DFT results

| Formula | Space group | System | Theory | Remark | Result |
|---|---|---|---|---|---|
| CaPt2 | P6_3/mmc | (10-10) face, 9.3 Å thick film | r2SCAN | - | mean nearest-neighbour distance 2.782 Å; slab thickness d between the centres of the outermost atoms 7.821 Å; shortest interatomic contact 2.581 Å |
| WIr2Al | - | (110) film, about 10 Å thick, with Ag for the outermost Al | PBEsol | - | density of states within about 0.2 eV of the Fermi energy 0.587 states/eV per atom |
| Au2Cu3Pt2 | P-1 | - | vdW-DF3-opt1 | - | density of states within about 0.2 eV of the Fermi energy 0.392 states/eV per atom |
| AgCNO | R-3 | V_{C}[0], supercell size: 24 atoms, reference: pure elements | PBEsol | - | E_form 0.54 eV |
| SnWMoSeS5 | Cm | - | r2SCAN+D3(BJ) | - | average distance from S to its 2 nearest neighbors 2.442 Å; average distance from Se to its 2 nearest neighbors 2.631 Å |
| NbPd14Sc | P4/mmm | V_{Pd}[0] (site 1 of 5), supercell of 32 atoms | HSE06 | - | density of states within about 0.4 eV of the Fermi energy 0.651 states/eV per atom |
| Ag2Al2Cd3HgS8 | Pm | - | LDA | doubtful: it includes the strain energy of another functional's geometry | formation energy per atom -0.67 eV per atom |
| Au2CuTe4 | C2/m | - | HSE06 | doubtful: it includes the strain energy of another functional's geometry | formation energy per atom 0.02 eV per atom |
| Ir3Zr5 | P6_3/mcm | Ru_{Ir}, 1 out of 12 | HSE06 | doubtful: it includes the strain energy of another functional's geometry | ΔE_sub 0.94 eV |
| GaAl4P2As3 | R3m | Si substituting for Ga, 1 in 4 | r2SCAN | - | lattice parameter a 3.960 Å; unit-cell parameter c 48.14 Å; average of the 4 shortest interatomic distances from the doping site 2.364 Å; volume change per atom -0.452 % |
| AgAsRb2S4 | P-1 | P_{S} (site 3 of 4), 1 out of 16 | PBEsol | - | computed HOMO-LUMO energy gap ΔE_HL 0.212 eV |
| CdSe4TeZn4 | I-4m2 | - | Stillinger-Weber (force field) | - | lowest zone-center optical phonon frequency (negative if imaginary) 50.21 cm-1 |
| BiFO2Pb | P2_1/m | (100) face, 12.3 Å thick film | PBEsol | - | computed E_g 2.57 eV |
| zirconium dibromide (ZrBr2) | R-3 | (10-11) face, 14.5 Å thick film | HSEsol+SOC | doubtful: it includes the strain energy of another functional's geometry | surface energy per unit area -0.08 J/m² |
| chalcopyrite CuInSe2 | I-42d | Ni substituting for Cu, 25% Ni | r2SCAN | - | lattice parameter a 5.848 Å; unit-cell parameter c 11.47 Å; average of the 4 shortest interatomic distances from the doping site 2.389 Å; volume change per atom -0.160 % |
| NO4Sc6 | C2 | - | r2SCAN | - | formation energy per atom -2.74 eV per atom |
| CaLa4Zn5 | P4/mmm | (110) face, 7.8 Å thick film | HSE06 | - | computed E_g 0.00 eV |
| AsBrS | P2_1/m | sheet, 3-layer-thick film | r2SCAN+D3(BJ)-ATM | - | EA 4.83 eV |
| AlPt4Sc2Si3 | P-4m2 | Si_{Sc}[0], supercell size: 40 atoms, reference: pure elements | PET-OMat-S (machine-learned potential) | - | E_form 3.70 eV |
| CsYZnSe3 | Cmcm | Sb substituting for Se (4-fold site), 1 in 18 | r2SCAN | - | ΔE_sub 3.15 eV |
| AgCuInMg | F-43m | (110) face, 9.2 Å thick film | LDA | doubtful: the cells may differ in a second way, such as a distortion that only some of them made, so their differences needn't come from the stated change | work function Φ 4.38 eV |
| HfS2Br2 | - | sheet | LDA | - | EA 4.61 eV |
| Al4EuIrSi2 | P4/mmm | Sr_{Eu}, 1 out of 4 | SevenNet-0 (machine-learned potential) | - | ΔE_sub 0.47 eV |
| Mo2TiV5 | I4/mmm | - | TM | - | density of states within about 0.4 eV of the Fermi energy 1.441 states/eV per atom |
| ScPtAl | Pnma | (001) surface, 3.8 Å film | PBEsol | - | density of states within about 0.2 eV of the Fermi energy 0.780 states/eV per atom |
| Ga4In2S3Te3 | Cm | - | MACE-MPA-0+D3(BJ) (machine-learned potential) | - | formation energy per atom -0.43 eV per atom |
| hexagonal tungsten mononitride | P-6m2 | As_{W}, 1 out of 18 | PBEsol | - | ΔE_sub 2.00 eV |
| Au5Cu | - | (010) film, ~8 Å thick ({11-20} of the parent hexagonal lattice), outermost Au replaced by Ag | vdW-DF-cx | doubtful | density of states within about 0.2 eV of the Fermi energy 0.369 states/eV per atom |
| Cd2SSe | Pmm2 | V_{S}[0] (site 2 of 2), supercell size: 24 atoms, reference: pure elements | r2SCAN | doubtful: it includes the strain energy of another functional's geometry | E_form 3.08 eV |
| Cd2GeP4Sn | I-4 | - | PBEsol+D3(BJ) | - | computed widest band gap in the vicinity of the Fermi level 0.536 eV; computed HOMO-LUMO energy gap ΔE_HL 0.536 eV |
| yttrium sesquitelluride (Y2Te3) | Fddd | (001) face, 6.4 Å thick film | r2SCAN | - | surface energy per unit area 0.45 J/m² |
| chalcopyrite ZnSnP2 | I-42d | W substituting for Sn, 1 in 8 | AM05 | - | net spin magnetization integrated over the cell 1.926 μ_B; maximum site-projected spin moment 1.026 μ_B |